clean Si(111)-(2×2) adatom–rest-atom surface, surface Si atom (bonded to 3 Si, and to F of the adsorbate; 0.3 Å above the adsorbate-free surface's top heavy atom) beside reacted HF (split into F (on Si) and H (on Si)), surface concentration Γ = 0.65 nm⁻²
functional: r²SCAN+rVV10
remark: the real surface's full reconstruction is left out; other products may be lower
smallest bond length d(Si–Si): 2.49 angstrom
largest bond length d(Si–Si): 2.50 angstrom
silicon–fluorine bond distance to the adsorbate: 1.60 angstrom